formula	symmetry	functional	total magnetic moment per atom [Bohr magnetons per atom]
Ni₄Fe₅SrSi₄	I4/mcm, No. 140	r2SCAN meta-GGA	0.00